Within LAK on r2SCAN geometries, an O atom (bonded to 3 In; 3.96 Å from the defect) at interstitial H (charge -1; as a hydroxyl; nearest metals In at 2.5 Å, In at 2.7 Å, Ga at 2.9 Å, In at 3.0 Å and Ga at 3.0 Å) in a-InGaZnO$_{4}$ at a low density of 5.53 g/cm³ (remark: such values missed their lab check; a learned potential made the glass; it may ionize in a larger cell; metals trap two of the electrons, and in HSE06 such forms are almost never as stable as charge +1) is found to have a quadrupole coupling C_Q of ¹⁷O of 4.21 MHz.